Calculated properties

SiMe3Cl adsorbed on Ge(100)-(2×1), with one H on each dimer atom, adsorbed without dissociation, 0.78/nm²
functional: r2SCAN+rVV10
closest-contact distance between adsorbate Cl and surface H atoms not bonded to each other: 2.97 Å
largest change in d(Si–Cl) from the free to the adsorbed molecule: 0.012 Å

formation of SiH₃(OH) and SiF(OH)₂(CH₂Cl) from HF and Si(OH)₂(CH₂Cl)(OSiH₃) in aqueous solution, 1 molar in pure water, molecules treated as undissociated, explicit solvent omitted
functional: ωB97M-V/C-PCM//B3LYP-D4
remark: checked against only a few measurements
free energy of reaction ΔGr (T = 25 °C): -24.3 kJ/mol

Tm-doped tetragonal (P42/nmc) ZrO₂ with Tm on 12.5% of cation sites and compensating vacancies on 3.12% of O sites, relaxed lattice parameters and positions (zero stress), one Zr₂₈Tm₄O₆₂ SQS, no configurational averaging
functional: DFT-LDA
remark: not checked against measurements
minimum pseudocubic lattice parameter: 5.057 Å
median of the three pseudocubic lattice parameters: 5.066 Å
max(apc, bpc, cpc): 5.079 Å

ZrNi₄Zn (space group F4̄3m, #216), r2SCAN lattice parameters and atomic positions
functional: PBEsol + Boltzmann transport with a constant mean free path
remark: the same calculation in r2SCAN missed its lab check
apparent charge-carrier density from the modulus of the mean Hall constant at 295 K: 2.00 ×10²² cm⁻³
Hall mobility per nm of mean free path at 295 K: 1.84 cm²/Vs

Si(111) whose top-layer Si atoms each carry one Cl, etch step (*Si)3SiCl + HF(g) → (*Si)2SiClF + *SiH (HF breaking the Si-Si back bond), A = 1.15 nm² per surface cell
functional: transition-state theory on ωB97M-V//r2SCAN+rVV10
remark: r2SCAN+rVV10 missed its lab check on barriers; a higher saddle may lie on the way; other bonds change too
log10 r (r in s⁻¹ per free site) from the gas phase at 1 Torr, 25 °C: -36.4
log10 r (r in s⁻¹ per free site) from the gas phase at 1 Torr, 250 °C: -19.6
log10 r (r in s⁻¹ per free site) from the gas phase at 1 Torr, 600 °C: -10.6
base-10 logarithm of the forward rate constant in s⁻¹ at 25 °C, with the adsorbed state as the initial state: -30.1

the gas-phase dissociative electron attachment e⁻ + CHF2Cl → CF2Cl⁻ + H
functional: B2GP-PLYP-D3(BJ)//ωB97X-D3(BJ)
remark: not checked against measurements
0 K thermochemical limit for the reaction: 2.27 eV

low-density a-InGaZnO₄ (5.53 g/cm³) with interstitial H, 168-atom cell, configuration 3, Fermi energy at the conduction band edge, ½H₂ reference
functional: HSE06 (relaxed in HSE06)
remark: a learned potential made the glass; not checked against measurements
formation energy at the most stable site in charge state +1: -0.86 eV
minimum formation energy across sites in the -1 charge state, excluding non-hydride configurations at -1: 0.54 eV

H₃PO₄-induced Si–O bond scission in Si(CH₃)₂(OH)–OH (low-k OSG cluster model) in water, adduct-free direct pathway, 1 M etchant, 3 added explicit waters
functional: ωB97M-V/SMD//B3LYP-D4
remark: this method missed its lab check
free energy of the pre-reaction complex with respect to the isolated reactants at 25 °C: 14.6 kJ/mol
activation free energy with respect to the isolated reactants at 25 °C (Si–O scission with new Si–O bond formation and 2 H transfers): 90.1 kJ/mol
product-complex free energy at 25 °C, referenced to the free reactants: 4.7 kJ/mol

bare α-Al2O3(0001), O atom (in C3H9OSi; bonded to C and Si, and to Al of the surface) of reacted SiMe3(OMe) (split into C3H9OSi (on Al and O) and CH3 (on Al)), coverage 0.73 per nm²
functional: r2SCAN on r2SCAN+rVV10 geometries
remark: other products may be lower
ground-state QTAIM charge of O: -1.44 e
q_Bader(O) with the core hole (hole charge included): -0.84 e
screening electrons gained by the adsorbate with the core hole (Bader count, which overstates charge transfer): 0.13

Si-terminated hexagonal MoSi₂(101̄1) with adsorbed SiBr₃CH₃
functional: detailed balance with unit sticking on r2SCAN+rVV10//rev-vdW-DF2
remark: the same calculation in rev-vdW-DF2 missed its lab check on binding energies
log10 of the rate constant for desorption in s⁻¹ at 200 °C: 11.5
log10 of the rate constant for desorption in s⁻¹ at 300 °C: 12.4
log10 of the rate constant for desorption in s⁻¹ at 400 °C: 12.9

polar Pca2₁ phase of HfO₂ with 6.25 cat.% Gd and compensating vacancies on 1.56% of O sites, (001) film, +2% biaxial strain, Hf₃₀Gd₂O₆₃ SQS cell, single domain, axis 1 = long axis, axis 3 ∥ P (fluorite reference)
functional: GGA-PBEsol
remark: not checked against measurements
elastic stiffness C11: 246 GPa
elastic stiffness C22: 348 GPa
elastic stiffness C33: 336 GPa
elastic stiffness C23: 106 GPa
elastic stiffness C13: 74 GPa
elastic stiffness C12: 79 GPa

bare Ir(111), ordered monolayer of the thiol C18H38S (R-SH → RS* + ½ H2, R = octadecyl), 5.24 molecules per nm², 1 per cell
functional: rev-vdW-DF2
remark: not checked against measurements; a thicker slab probably binds a little more strongly
SAM formation energy per molecule vs the unfunctionalized surface and gas-phase precursor (negative if exothermic): -2.96 eV
areal reaction energy ΔE/A (uncoated surface and gas as reference, ΔE < 0 favorable): -15.5 eV/nm²

4H-silicon carbide (space group P6₃mc, #186), pair made of O at the C position and B at the Si position, lowest-energy structure taken separately for each charge
functional: DD-r2SCAN
remark: not checked against measurements
V_rel (q = 0): -5.6 Å3
slope of the defect formation energy versus biaxial strain in the (001) plane (tensile positive) for charge state 0: 88 meV/%
rate of change of the formation energy with uniaxial-stress tensile strain along [100], q = 0, lowest value over orientations: -13 meV/%
dE_f/dε for uniaxial stress ∥ [100] (ε > 0 in tension, q = 0, max. over orientations): 132 meV/%

gaseous TiCl4(PH3), name: tetrachloro(phosphine)titanium
functional: ωB97X-D3(BJ)
minimum center–ligand bond length r(Ti–Cl): 2.190 Å
maximum Ti–Cl distance (central atom to ligand): 2.202 Å
interatomic distance d(Ti-P): 2.623 Å
Cl-Ti-Cl bond angle (min.): 99 degrees
θ_max(Cl–Ti–Cl): 118 degrees
Cl-Ti-P bond angle (min.): 81 degrees

CH₃C* + O* → CH₂C* + OH* on Ni(111)
functional: rev-vdW-DF2
remark: this method missed its lab check
activation energy relative to the separately adsorbed reactants: 1.31 eV

Al(CH₃O)I(a) → Al(CH₃O)(a) + I(a) on the Al-terminated (110) face of Al₃Ta
functional: harmonic transition-state theory on optB88-vdW//rev-vdW-DF2
remark: the same calculation in rev-vdW-DF2 missed its lab check on barriers; the surface itself rearranges
log10 kf(200 °C) in s⁻¹: 4.3
log10 kf(300 °C) in s⁻¹: 5.7
log10 kf(400 °C) in s⁻¹: 6.7